ZrSnGe<sub>2</sub>Si<sub>2</sub>N<sub>8</sub> in Pm, substitutional Al impurity at the Ge site (site 1 of 2), 1 in every 6 substituted | PBE (remark: doubtful: the moment doesn't fit the electron count, so bands are partly filled on this k-mesh) | net μ<sub>spin</sub> per cell: 0.778 μB | largest atomic spin magnetic moment: 0.145 μB
Sn<sub>2</sub>ZrGeSi<sub>2</sub>N<sub>8</sub> in Pm | MS2 | electron effective mass: 0.29 m_0
RuFeBi<sub>2</sub>O<sub>6</sub> in R3 | r2SCAN | density of states N(E) averaged over approximately E<sub>F</sub> ± 0.4 eV: 0.502 states/eV per atom | spin polarization ratio near the Fermi energy: -9.45 % | largest atomic spin magnetic moment: 3.933 μB
GaScZnO<sub>4</sub> in R3m, neutral vacant Zn site, 28-atom supercell | PBE | net μ<sub>spin</sub> per cell: 2 μB | largest atomic spin magnetic moment: 0.474 μB